We ran rigid-ion Morse (force field) on SnTiGe4Si2O16 (Pmm2, #25) and found that its polycrystalline shear wave velocity is 4.954 km/s and its Θ_D (elastic) is 774.1 K.